Computed values

LDA gives a neutral missing H atom in cubic Cs4HF3 (space group Pm-3m, no. 221) (calculated in a cell of 32 atoms) a calculated max. energy gap near E_F of 1.971 eV and a calculated ε(lowest unoccupied) − ε(highest occupied) of 0.000 eV.

HSE06 gives tetragonal Zr5RuFe4(101) surface (space group P4/mmm, no. 123) (9.3 Å thick film) (remark: doubtful) an E_vac − E_F of 3.6 eV.

PBEsol gives monoclinic AgInSe2O8 (space group C2/m, no. 12) an average volume per atom of 15 Å3/atom.

PBEsol predicts that a (001) slab of Ni4Au2Sn7 (slab thickness of about 8 Å, indexed in the ordered cell, Sn atoms nearest the surface replaced with Pb) has an E_vac − E_F of 4.5 eV.

PBEsol predicts that trigonal Ti2Rh3Cu(10-10) surface (space group P-3m1, no. 164) (3.7 Å thick film) has a DOS near E_F (about ±0.2 eV) of 0.961 states/eV per atom.

r2SCAN predicts that tetragonal Ti4NiCu (space group P4/mmm, no. 123) has a bulk modulus B_0 of 142 GPa.

r2SCAN gives tetragonal Ba2NbO4(001) surface (space group I4/mmm, no. 139) (13.2 Å thick film) a mean nearest-neighbor separation of 2.234 Å, an extent of the slab's atomic coordinates along the surface normal of 10.65 Å and a minimum nearest-neighbour distance of 1.963 Å.

PET-MAD-S 1.6 (machine-learned potential) gives rhombohedral Sr4In2Ga(10-11) surface (space group R-3m, no. 166) (9.5 Å thick film) a surface energy of 0.7 J/m^2.

HSE06 predicts that rhombohedral PdNiF6(10-10) surface (space group R-3, no. 148) (4.3 Å thick film) (remark: doubtful: the run may have ended in a false, metastable or unconverged electronic or spin state) has a maximum local spin moment of 2.310 Bohr magnetons.

PBEsol predicts that a neutral missing Hf atom (site 1 of 2) in rhombohedral Hf4InTe8 (space group R-3m, no. 166) (calculated in a cell of 26 atoms) has a DOS near E_F (about ±0.4 eV) of 0.338 states/eV per atom.

HSE06 predicts that tetragonal MgY4Te5 (space group I4/m, no. 87) has a DOS near E_F (about ±0.2 eV) of 0.482 states/eV per atom.

r2SCAN+rVV10 gives monoclinic Cd3HgSeTe3 (space group Cm, no. 8) a conduction-band effective mass of 0.05 m_e.

HSE06 gives trigonal Ba3SrMg8 (space group P3m1, no. 156) a DOS near E_F (about ±0.4 eV) of 0.673 states/eV per atom.

PBEsol gives tetragonal Sc3Rh2Al (space group P4/mmm, no. 123) a DOS near E_F (about ±0.4 eV) of 0.503 states/eV per atom.

vdW-DF-cx predicts that rhombohedral PdNi2Si4 (space group R-3m, no. 166) has a DOS near E_F (about ±0.2 eV) of 0.267 states/eV per atom.

PET-OMAD-S (machine-learned potential) predicts that orthorhombic MgHf2In3 (space group Cmmm, no. 65) (remark: without LO-TO splitting) has a highest-frequency Γ mode without LO–TO splitting of 234 cm-1.

MS-B86bl predicts that Bi substituting for Sn (site 6 of 6) in orthorhombic Si7GeSn6 (space group Imm2, no. 44) (on 1 of 12 sublattice sites) (remark: doubtful: it includes the strain energy of another functional's geometry) has a substitution energy of 1.2 eV.

PET-MAD-S 1.6 (machine-learned potential) gives orthorhombic CaMgSe2 (space group Amm2, no. 38) an elastic Debye temperature θ_D of 206.0 K.

HISS gives hexagonal Zr4InSiC2 (space group P-6m2, no. 187) a DOS near E_F (about ±0.4 eV) of 0.284 states/eV per atom.

PBEsol+U predicts that cubic CaMnF6(001) surface (space group Fm-3m, no. 225) (12.1 Å thick film) (remark: doubtful: it includes the strain energy of another functional's geometry) has a surface energy of 0.4 J/m^2.

HISS gives tetragonal La2MnIr3Si4 (space group P-4m2, no. 115) a DOS near E_F (about ±0.4 eV) of 0.426 states/eV per atom, a spin polarization around the Fermi energy of 2.60 % and a maximum local spin moment of 4.156 Bohr magnetons.

r2SCAN+SOC predicts that cubic MoCr4Pt (space group F-43m, no. 216) has a DOS near E_F (about ±0.4 eV) of 0.912 states/eV per atom.

HSE06 gives the neutral H interstitial in orthorhombic Rb2P3 (space group Fmmm, no. 69) (calculated in a cell of 30 atoms) a calculated max. energy gap near E_F of 0.706 eV, a calculated ε(lowest unoccupied) − ε(highest occupied) of 0.706 eV, a total spin moment m_s of the cell of 1 Bohr magnetons and a maximum local spin moment of 0.139 Bohr magnetons.

r2SCAN gives P substituting for As in triclinic InAl3AsSb3 (space group P1, no. 1) (on 1 of 4 sublattice sites) an a-axis length of 4.333 Å, a b-axis length of 7.491 Å, a c of 7.518 Å, a ⟨d⟩ from the doped site to its 4 NNs of 2.463 Å and a lattice volume change on a per-atom basis of -0.681 %.